[HSE06 on r²SCAN geometries] amorphous InGaZnO4, O atom (bonded to 2 In and 1 Ga; 2.86 Å from the defect) at an O vacancy with one H 4.1 Å away (charge -1; as H on metal; the missing O was bonded to 2 Ga and 1 Zn; the metals nearest to the vacant site are In at 2.0 Å, In at 2.1 Å, In at 2.4 Å, Ga at 2.8 Å and Ga at 3.5 Å) (remark: such values missed their lab check; a learned potential made the glass; it may ionize in a larger cell; metals trap two of the electrons, and in HSE06 such forms are almost never as stable as charge +1): C_Q(¹⁷O) = -4.87 MHz
[HSE06 on r²SCAN geometries] amorphous 3:1:2 indium-gallium-zinc oxide, O atom (bonded to 1 In, 1 Ga and 2 Zn; 3.76 Å from the defect) at interstitial H (charge +1; as a hydroxyl; nearest metals Zn at 2.4 Å, In at 2.5 Å, Zn at 2.7 Å, In at 2.8 Å and Ga at 2.8 Å) (remark: such values missed their lab check; a learned potential made the glass): C_Q(¹⁷O) = -1.77 MHz
[HSE06 on r²SCAN geometries] amorphous 4:2:3 indium-gallium-zinc oxide, O atom (bonded to 4 In; 2.92 Å from the defect) at an O vacancy (charge 0; the missing O was bonded to 2 In and 1 Zn; nearest metals In at 1.8 Å, Zn at 2.0 Å, In at 2.1 Å, In at 3.5 Å and Ga at 3.5 Å) (remark: such values missed their lab check; a learned potential made the glass): C_Q(¹⁷O) = 2.00 MHz
[HSE06 on r²SCAN geometries] In₂O₃ in the amorphous state, O atom (bonded to 4 In; 3.80 Å from the defect) at interstitial H (charge -1; as H on metal; nearest metals In at 1.9 Å, In at 2.1 Å, In at 2.9 Å, In at 3.3 Å and In at 3.4 Å) (remark: such values missed their lab check; a learned potential made the glass; usually not the lowest form at this charge): C_Q(¹⁷O) = 2.47 MHz